Relaxed structures from a DFT study of Pt on Si's site next to Zn on Si's site in Si (Fd-3m)

They can include metastable forms, forms that only their symmetry keeps from distorting, and reference structures, such as a clean host or a free molecule. Many lattices were held, and may come from another functional. Learned potentials proposed many of the starting structures, and made any amorphous part.

A supercell with the defect (1 Pt, 214 Si and 1 Zn atoms), relaxed in r2SCAN:
216
Lattice="16.3327 0 0 0 0 16.3327 0 -16.3327 0" pbc="T T T"
Si 11.584 -4.781 0.584
Si 0.681 -15.651 0.68
Si 6.15 -15.676 0.68
Si 11.56 -15.667 0.696
Si 3.413 -12.941 0.679
Si 8.848 -12.93 0.682
Si 14.285 -12.935 0.682
Si 0.685 -10.215 0.677
Si 6.122 -10.209 0.68
Si 11.567 -10.205 0.679
Si 3.406 -7.482 0.681
Si 8.844 -7.483 0.679
Si 14.292 -7.488 0.676
Si 0.677 -4.763 0.679
Si 6.139 -4.756 0.689
Si 3.403 -2.043 0.682
Si 14.286 -2.041 0.68
Pt 8.96 -2.155 0.794
Si 4.778 -14.304 2.046
Si 10.21 -14.287 2.045
Si 15.664 -14.278 2.041
Si 2.049 -11.575 2.041
Si 7.486 -11.567 2.04
Si 12.929 -11.566 2.039
Si 4.752 -8.857 2.041
Si 10.206 -8.842 2.038
Si 15.656 -8.849 2.038
Si 2.04 -6.123 2.039
Si 7.459 -6.147 2.045
Si 12.917 -6.112 2.016
Si 4.764 -3.403 2.042
Si 15.648 -3.4 2.039
Si 2.041 -0.681 2.041
Si 7.538 -0.723 2.008
Si 12.955 -0.653 2.048
Zn 10.396 -3.582 2.22
Si 3.403 -15.654 3.402
Si 8.861 -15.661 3.4
Si 14.31 -15.63 3.402
Si 0.685 -12.922 3.403
Si 6.126 -12.929 3.402
Si 11.571 -12.925 3.404
Si 3.395 -10.212 3.403
Si 8.845 -10.204 3.401
Si 14.287 -10.201 3.4
Si 0.675 -7.481 3.4
Si 6.104 -7.503 3.401
Si 11.556 -7.465 3.392
Si 3.4 -4.764 3.403
Si 8.753 -4.774 3.413
Si 14.272 -4.753 3.392
Si 6.139 -2.05 3.395
Si 0.677 -2.04 3.402
Si 11.584 -1.945 3.42
Si 10.179 -6.11 4.749
Si 2.042 -14.289 4.764
Si 7.481 -14.295 4.757
Si 12.931 -14.286 4.764
Si 4.762 -11.569 4.763
Si 10.207 -11.564 4.762
Si 15.65 -11.563 4.762
Si 2.036 -8.844 4.761
Si 7.482 -8.846 4.763
Si 12.92 -8.832 4.753
Si 4.76 -6.125 4.764
Si 15.64 -6.115 4.753
Si 2.04 -3.4 4.761
Si 7.459 -3.406 4.786
Si 12.917 -3.378 4.751
Si 4.77 -0.677 4.756
Si 10.213 -0.652 4.791
Si 15.653 -0.675 4.764
Si 0.683 -15.651 6.127
Si 6.126 -15.655 6.124
Si 11.57 -15.63 6.145
Si 3.403 -12.93 6.126
Si 8.85 -12.932 6.122
Si 14.291 -12.925 6.125
Si 0.677 -10.204 6.124
Si 6.123 -10.209 6.125
Si 11.567 -10.201 6.121
Si 3.398 -7.485 6.124
Si 8.844 -7.487 6.125
Si 14.285 -7.479 6.118
Si 0.675 -4.761 6.12
Si 6.104 -4.762 6.141
Si 11.556 -4.753 6.104
Si 3.406 -2.042 6.121
Si 8.844 -2.04 6.122
Si 14.292 -2.037 6.127
Si 4.764 -14.292 7.487
Si 10.207 -14.278 7.498
Si 15.651 -14.289 7.486
Si 2.04 -11.567 7.484
Si 7.483 -11.571 7.485
Si 12.928 -11.562 7.483
Si 4.761 -8.846 7.484
Si 10.203 -8.849 7.487
Si 15.647 -8.841 7.48
Si 2.036 -6.122 7.482
Si 7.482 -6.124 7.485
Si 12.92 -6.114 7.471
Si 4.752 -3.402 7.496
Si 10.206 -3.399 7.481
Si 15.656 -3.399 7.488
Si 2.046 -0.68 7.485
Si 7.487 -0.681 7.486
Si 12.931 -0.675 7.487
Si 8.845 -15.651 8.849
Si 0.68 -12.929 8.847
Si 3.402 -10.208 8.847
Si 14.291 -10.205 8.844
Si 0.677 -7.485 8.843
Si 6.123 -7.486 8.848
Si 11.567 -7.482 8.839
Si 8.845 -4.762 8.843
Si 14.287 -4.761 8.84
Si 6.122 -2.041 8.848
Si 11.567 -2.04 8.844
Si 3.404 -15.654 8.85
Si 14.292 -15.651 8.851
Si 6.125 -12.933 8.85
Si 11.57 -12.922 8.853
Si 8.849 -10.214 8.853
Si 3.395 -4.764 8.851
Si 0.685 -2.038 8.853
Si 2.041 -14.292 10.209
Si 7.486 -14.294 10.213
Si 12.93 -14.29 10.21
Si 4.763 -11.569 10.208
Si 10.205 -11.577 10.216
Si 15.651 -11.567 10.206
Si 2.04 -8.845 10.206
Si 7.483 -8.846 10.21
Si 12.928 -8.844 10.201
Si 4.762 -6.124 10.208
Si 10.207 -6.123 10.203
Si 15.65 -6.123 10.202
Si 2.049 -3.402 10.214
Si 7.487 -3.402 10.206
Si 12.929 -3.4 10.204
Si 4.767 -0.68 10.213
Si 10.208 -0.681 10.207
Si 15.65 -0.68 10.214
Si 0.682 -15.654 11.573
Si 6.127 -15.654 11.575
Si 11.567 -15.655 11.571
Si 3.402 -12.932 11.571
Si 8.847 -12.944 11.582
Si 14.292 -12.931 11.57
Si 0.68 -10.208 11.568
Si 6.126 -10.211 11.572
Si 11.57 -10.214 11.561
Si 3.403 -7.487 11.569
Si 8.85 -7.483 11.571
Si 14.291 -7.487 11.564
Si 0.685 -4.764 11.561
Si 6.126 -4.763 11.568
Si 11.571 -4.766 11.563
Si 3.413 -2.04 11.58
Si 8.848 -2.043 11.569
Si 14.285 -2.043 11.574
Si 4.765 -14.293 12.932
Si 10.21 -14.308 12.947
Si 15.651 -14.294 12.932
Si 2.041 -11.57 12.93
Si 7.486 -11.574 12.933
Si 12.93 -11.571 12.928
Si 10.207 -8.86 12.917
Si 4.764 -8.848 12.931
Si 15.651 -8.847 12.928
Si 2.043 -6.125 12.928
Si 7.481 -6.118 12.934
Si 12.931 -6.126 12.925
Si 4.778 -3.407 12.943
Si 10.211 -3.406 12.925
Si 15.664 -3.402 12.917
Si 2.046 -0.68 12.934
Si 7.491 -0.684 12.934
Si 12.919 -0.679 12.939
Si 3.409 -15.655 14.294
Si 8.847 -15.68 14.319
Si 14.287 -15.656 14.295
Si 0.682 -12.934 14.293
Si 6.127 -12.936 14.293
Si 11.567 -12.933 14.293
Si 3.404 -10.211 14.292
Si 8.846 -10.21 14.29
Si 14.292 -10.212 14.29
Si 0.683 -7.488 14.29
Si 6.126 -7.485 14.293
Si 11.57 -7.506 14.269
Si 3.403 -4.763 14.293
Si 8.862 -4.761 14.3
Si 14.31 -4.764 14.269
Si 11.56 -2.058 14.305
Si 0.681 -2.041 14.29
Si 6.15 -2.041 14.315
Si 12.931 -8.849 15.647
Si 10.213 -6.152 15.623
Si 4.77 -6.117 15.649
Si 15.654 -6.125 15.647
Si 12.955 -3.409 15.625
Si 2.046 -14.295 15.652
Si 7.491 -14.295 15.656
Si 12.919 -14.3 15.651
Si 4.767 -11.574 15.652
Si 10.208 -11.568 15.652
Si 15.65 -11.575 15.651
Si 2.046 -8.846 15.651
Si 7.487 -8.848 15.653
Si 2.041 -3.402 15.652
Si 7.539 -3.369 15.695
Si 4.769 -0.685 15.657
Si 10.17 -0.735 15.706
Si 15.651 -0.682 15.654
